monoclinic HfO<sub>2</sub> (P2<sub>1</sub>/c), (Al<sub>Hf</sub> + Ca<sub>Hf</sub>) complex
functional: HSE
total magnetisation (charge state -3): 0 μ_B

La<sub>0.375</sub>Y<sub>0.625</sub>ScO<sub>3</sub> (Pnma), chemically disordered alloy
functional: HSE
calculated band gap with SOC: 6.03 eV
calculated band-gap bowing: 0.45 eV